Relaxed structures from a DFT study of the step Cl* + AlMe2* → AlMe2Cl (earlier: AlMe2Cl monomer dissociates at its bond to Cl) on bare Ir(111)

They can include metastable forms, forms that only their symmetry keeps from distorting, and reference structures, such as a clean host or a free molecule. Many lattices were held, and may come from another functional. Learned potentials proposed many of the starting structures, and made any amorphous part.

A slab (1 Al, 2 C, 1 Cl, 6 H and 64 Ir atoms), relaxed in r2SCAN+rVV10 with the first 32 atoms held:
74
Lattice="10.8437 0 0 -5.4218 9.3909 0 0 0 21" pbc="T T F"
Ir 0 1.565 4.75
Ir 2.711 1.565 4.75
Ir 5.422 1.565 4.75
Ir 8.133 1.565 4.75
Ir -1.356 3.913 4.75
Ir 1.356 3.913 4.75
Ir 4.066 3.913 4.75
Ir 6.777 3.913 4.75
Ir -2.711 6.261 4.75
Ir 0 6.261 4.75
Ir 2.711 6.261 4.75
Ir 5.422 6.261 4.75
Ir -4.066 8.608 4.75
Ir -1.356 8.608 4.75
Ir 1.356 8.608 4.75
Ir 4.066 8.608 4.75
Ir 1.356 0.783 6.964
Ir 4.066 0.783 6.964
Ir 6.777 0.783 6.964
Ir 9.488 0.783 6.964
Ir 0 3.13 6.964
Ir 2.711 3.13 6.964
Ir 5.422 3.13 6.964
Ir 8.133 3.13 6.964
Ir -1.356 5.478 6.964
Ir 1.356 5.478 6.964
Ir 4.066 5.478 6.964
Ir 6.777 5.478 6.964
Ir -2.711 7.826 6.964
Ir 0 7.826 6.964
Ir 2.711 7.826 6.964
Ir 5.422 7.826 6.964
Ir 6.781 2.345 9.145
Ir 5.42 4.693 9.146
Ir 1.356 7.031 9.141
Ir 2.715 9.384 9.147
Ir 2.712 0.003 9.159
Ir -1.322 2.333 9.18
Ir 4.039 2.334 9.175
Ir 1.364 2.367 9.189
Ir -2.703 4.688 9.153
Ir 0.024 4.692 9.174
Ir 2.713 4.693 9.195
Ir -1.347 7.038 9.158
Ir 4.071 7.03 9.151
Ir -4.069 7.055 9.187
Ir -5.417 9.385 9.153
Ir 0.003 9.389 9.157
Ir 5.443 1.563 11.34
Ir 8.121 1.563 11.333
Ir -1.378 3.917 11.329
Ir 6.781 3.91 11.335
Ir -2.706 6.243 11.341
Ir -0.013 6.283 11.334
Ir 5.427 6.253 11.341
Ir -1.322 8.592 11.331
Ir 1.36 8.615 11.337
Ir 4.039 8.598 11.334
Ir -0.047 1.578 11.356
Ir 2.759 1.568 11.366
Ir 4.135 3.882 11.376
Ir 2.703 6.324 11.371
Ir -4.06 8.552 11.36
Ir 1.327 3.936 11.549
Cl 1.362 0.683 13.279
Al 3.013 4.874 13.328
C 0.966 3.901 13.688
H -0.009 3.418 13.777
H 0.838 4.882 14.17
H 1.643 3.277 14.292
C 3.593 5.162 15.159
H 4.555 5.682 15.153
H 3.724 4.216 15.694
H 2.878 5.772 15.72

A slab (1 Al, 2 C, 1 Cl, 6 H and 64 Ir atoms), relaxed in rev-vdW-DF2 with the first 32 atoms held:
74
Lattice="10.8437 0 0 -5.4218 9.3909 0 0 0 21" pbc="T T F"
Ir 0 1.565 4.75
Ir 2.711 1.565 4.75
Ir 5.422 1.565 4.75
Ir 8.133 1.565 4.75
Ir -1.356 3.913 4.75
Ir 1.356 3.913 4.75
Ir 4.066 3.913 4.75
Ir 6.777 3.913 4.75
Ir -2.711 6.261 4.75
Ir 0 6.261 4.75
Ir 2.711 6.261 4.75
Ir 5.422 6.261 4.75
Ir -4.066 8.608 4.75
Ir -1.356 8.608 4.75
Ir 1.356 8.608 4.75
Ir 4.066 8.608 4.75
Ir 1.356 0.783 6.964
Ir 4.066 0.783 6.964
Ir 6.777 0.783 6.964
Ir 9.488 0.783 6.964
Ir 0 3.13 6.964
Ir 2.711 3.13 6.964
Ir 5.422 3.13 6.964
Ir 8.133 3.13 6.964
Ir -1.356 5.478 6.964
Ir 1.356 5.478 6.964
Ir 4.066 5.478 6.964
Ir 6.777 5.478 6.964
Ir -2.711 7.826 6.964
Ir 0 7.826 6.964
Ir 2.711 7.826 6.964
Ir 5.422 7.826 6.964
Ir 2.711 0.003 9.175
Ir -1.327 2.334 9.194
Ir 4.042 2.336 9.188
Ir 6.78 2.346 9.161
Ir 1.363 2.367 9.205
Ir -2.704 4.689 9.168
Ir 0.021 4.692 9.19
Ir 2.711 4.693 9.21
Ir 5.419 4.693 9.163
Ir -1.349 7.038 9.172
Ir 1.355 7.033 9.157
Ir 4.068 7.031 9.169
Ir -4.069 7.055 9.201
Ir -5.418 9.386 9.169
Ir 0.002 9.39 9.171
Ir 2.713 9.386 9.162
Ir -0.046 1.578 11.38
Ir 2.756 1.57 11.39
Ir 5.441 1.562 11.37
Ir 8.12 1.564 11.364
Ir -1.378 3.918 11.358
Ir 4.129 3.883 11.401
Ir 6.78 3.911 11.365
Ir -2.708 6.245 11.372
Ir -0.012 6.282 11.363
Ir 2.7 6.321 11.397
Ir 5.425 6.254 11.371
Ir -4.063 8.556 11.386
Ir -1.327 8.595 11.361
Ir 1.358 8.616 11.367
Ir 4.04 8.601 11.364
Ir 1.327 3.935 11.583
Cl 1.353 0.67 13.33
Al 3.052 4.894 13.378
C 0.933 3.902 13.718
H -0.063 3.44 13.806
H 0.826 4.895 14.199
H 1.605 3.257 14.32
C 3.599 5.148 15.237
H 4.574 5.662 15.248
H 3.711 4.184 15.761
H 2.874 5.764 15.795

A slab (1 Al, 2 C, 1 Cl, 6 H and 64 Ir atoms), relaxed in PBEsol with the first 32 atoms held:
74
Lattice="10.8437 0 0 -5.4218 9.3909 0 0 0 21" pbc="T T F"
Ir 0 1.565 4.75
Ir 2.711 1.565 4.75
Ir 5.422 1.565 4.75
Ir 8.133 1.565 4.75
Ir -1.356 3.913 4.75
Ir 1.356 3.913 4.75
Ir 4.066 3.913 4.75
Ir 6.777 3.913 4.75
Ir -2.711 6.261 4.75
Ir 0 6.261 4.75
Ir 2.711 6.261 4.75
Ir 5.422 6.261 4.75
Ir -4.066 8.608 4.75
Ir -1.356 8.608 4.75
Ir 1.356 8.608 4.75
Ir 4.066 8.608 4.75
Ir 1.356 0.783 6.964
Ir 4.066 0.783 6.964
Ir 6.777 0.783 6.964
Ir 9.488 0.783 6.964
Ir 0 3.13 6.964
Ir 2.711 3.13 6.964
Ir 5.422 3.13 6.964
Ir 8.133 3.13 6.964
Ir -1.356 5.478 6.964
Ir 1.356 5.478 6.964
Ir 4.066 5.478 6.964
Ir 6.777 5.478 6.964
Ir -2.711 7.826 6.964
Ir 0 7.826 6.964
Ir 2.711 7.826 6.964
Ir 5.422 7.826 6.964
Ir 2.711 0.004 9.146
Ir 6.78 2.345 9.132
Ir -2.704 4.688 9.138
Ir 5.419 4.694 9.133
Ir -1.349 7.038 9.142
Ir 1.354 7.033 9.13
Ir 4.07 7.031 9.139
Ir -5.417 9.386 9.14
Ir 0.003 9.389 9.142
Ir 2.714 9.385 9.134
Ir -1.326 2.333 9.163
Ir 4.04 2.334 9.159
Ir 1.363 2.367 9.176
Ir 0.022 4.692 9.162
Ir 2.712 4.692 9.18
Ir -4.07 7.055 9.168
Ir -0.05 1.575 11.332
Ir 2.761 1.567 11.343
Ir 5.443 1.562 11.314
Ir 8.12 1.563 11.307
Ir -1.382 3.916 11.304
Ir 4.135 3.88 11.345
Ir 6.781 3.91 11.308
Ir -2.707 6.243 11.313
Ir -0.015 6.284 11.31
Ir 2.702 6.325 11.341
Ir 5.426 6.252 11.316
Ir -4.061 8.55 11.333
Ir -1.322 8.591 11.306
Ir 1.359 8.615 11.311
Ir 4.038 8.597 11.309
Ir 1.324 3.935 11.495
Cl 1.356 0.706 13.201
Al 3.01 4.87 13.307
C 0.962 3.896 13.62
H -0.033 3.425 13.711
H 0.843 4.882 14.119
H 1.635 3.249 14.225
C 3.558 5.137 15.158
H 4.533 5.654 15.168
H 3.672 4.176 15.689
H 2.83 5.756 15.71
